DFT results

Formula	Symmetry	Case	Theory	Remark	Result
cubic gallium(III) arsenide	-	substitutional vanadium impurity at the Ga site	DD-RSH-CAM	this method missed its lab check on levels	FWHM at 300 K of the luminescence from hole capture by a centre of charge -1 0.25 eV
bare Cu(111) surface	-	reaction CoCp2 → C10H9Co* + H* (by C-H scission; CoCp2 = bis(cyclopentadienyl)cobalt) at a full inhibitor layer of butanethiol (bound by BuSH → C4H9S* + ½ H2; 6.1 per nm²), 1.48 nm² supercell, gas pressure 10 Pa	transition-state theory on rev-vdW-DF2//r2SCAN+rVV10	not checked against measurements; a structure isn't fully relaxed; a surface atom is drawn up, over an unknown barrier; from a constrained structure, not a true saddle; includes a rearrangement of the surface; the final products' energy is unknown; the inhibitors move aside, over an unknown barrier; with estimated vibrations	log10 of the net turnover frequency in s⁻¹ at 150 °C, neglecting competing reactions -44.5; log10 of the net turnover frequency in s⁻¹ at 250 °C, neglecting competing reactions -36.3; log10 of the net turnover frequency in s⁻¹ at 350 °C, neglecting competing reactions -30.6
gas-phase reaction MoO2(tBu-amd)2 + NH3 → MoO2(NH2)(tBu-amd) + HtBu-amd	-	tBu-amd: N,N'-di-tert-butylacetamidinato	r2SCAN-D4//PBE0-D3(BJ)	not checked against measurements	reaction enthalpy at 298 K 25.4 kJ/mol
H2O2* on Rh(111)	-	-	detailed balance with unit sticking on rev-vdW-DF2	this method missed its lab check on binding energies; some starts fell apart, so it may be short-lived	log10(k_des/s⁻¹) at 200 °C 9.1; log10(k_des/s⁻¹) at 300 °C 10.2; log10(k_des/s⁻¹) at 400 °C 10.9
amorphous indium gallium zinc oxide with an atomic ratio of In:Ga:Zn = 1:3:2	-	O atom (bonded to 2 Ga and 2 Zn; 3.01 Å from the defect) at interstitial H (charge -1; as a hydroxyl; nearest metals Zn at 2.4 Å, In at 2.7 Å, In at 2.8 Å, Ga at 2.8 Å and Ga at 3.0 Å)	DFT (r2SCAN)	such values missed their lab check; a learned potential made the glass; it may ionize in a larger cell; metals trap two of the electrons, and in HSE06 such forms are almost never as stable as charge +1	¹⁷O C_Q 2.23 MHz; asymmetry parameter η of the electric field gradient tensor 0.72
amorphous indium gallium zinc oxide with an atomic ratio of In:Ga:Zn = 2:1:2	-	Ga atom (bonded to 5 O; 3.61 Å from the defect) at interstitial H (charge -1; as H on metal; nearest metals Ga at 1.6 Å, Ga at 2.1 Å, Zn at 2.9 Å, Ga at 3.2 Å and Ga at 3.2 Å)	LAK on r2SCAN geometries	such values missed their lab check; a learned potential made the glass; usually not the lowest form at this charge; the sign means little, as η is near 1	nuclear quadrupole coupling constant C_Q of ⁷¹Ga -11.9 MHz
a-SiO2 with an OH site density of 4.1 sites/nm²	-	reaction C6H4N3* + H* → benzotriazole at a full inhibitor layer of benzotriazole (bound by benzotriazole + OH* → C6H4N3* + H2O; 2.1 per nm²), lateral cell area: 1.45 nm²	transition-state theory on rev-vdW-DF2//r2SCAN+rVV10	r2SCAN+rVV10 missed its lab check on layers' densities and losses; one patch of a glass that a learned potential made; the slab has a lower form	Arrhenius activation energy for desorption of the gaseous product at 250 °C 0.74 eV; log10 k in s⁻¹ for the product desorption step at 250 °C 10.0
monoclinic zirconium oxide	-	F-F pair (F(O)–F(i)), minimum-energy configuration at every charge state	DD-r2SCAN	not checked against measurements	V_rel (q = -1, E_F = VBM) 2.7 Å³; relaxation volume for q = -1, E_F at the CBM 2.4 Å³
ordered InAs0.25P0.75	P-43m	interstitial Al (Al(i)), ordered phase of the alloy	hybrid DFT (HSE06)	a lower state may be missing; this method missed its lab check on levels	zero-phonon transition energy for hole capture by the q = +2 defect 0.70 eV
zinc-blende gallium(III) phosphide	-	substitutional Ge impurity at the Ga site (Ge(Ga)), q = +1, defect density 1×10²⁰ cm⁻³, without phonon-carrier scattering	HSE06 (partly with r2SCAN force constants) + T-matrix and Boltzmann transport	the same calculation in r2SCAN missed its lab check on dopants that give free carriers; the defect's scattering is probably a little low	average phonon-defect scattering rate at 0.5 THz 0.00051 ns⁻¹; average phonon-defect scattering rate at 1 THz 0.0082 ns⁻¹; average phonon-defect scattering rate at 1.5 THz 0.045 ns⁻¹; average phonon-defect scattering rate at 2 THz 0.23 ns⁻¹; average phonon-defect scattering rate at 3 THz 6.0 ns⁻¹
InGaZnO4 in a low-density amorphous state at 4.75 g/cm³	-	O atom (bonded to 1 In, 1 Ga and 1 Zn; 3.86 Å from the defect) at interstitial H (charge -1; as a hydroxyl; nearest metals Ga at 2.3 Å, Zn at 2.4 Å, In at 2.6 Å, Zn at 2.9 Å and In at 3.0 Å)	HSE06 on r2SCAN geometries	such values missed their lab check; a learned potential made the glass; metals trap two of the electrons, and in HSE06 such forms are almost never as stable as charge +1	¹⁷O C_Q 4.94 MHz
B1 MgO with 1 substitutional Be on the Mg sublattice per 16-formula-unit supercell	-	(001) film clamped to the lattice of NbN, space group Cm, pseudocubic axes a ≤ b, single domain at 0 K and fixed strain	r2SCAN+rVV10 with PBEsol's Born charges and ε∞	not checked against measurements; r2SCAN+rVV10 missed a lab check of how strain shifts anatase's soft mode; r2SCAN+rVV10 misses the rise in permittivity seen in real (Be,Mg)O films	electric-field-induced polarisation at 1 MV/cm along the softer of the two film-normal directions 0.56 μC/cm²; energy density ∫E dP on charging to 1 MV/cm in the softer of the two out-of-plane directions 0.28 J/cm³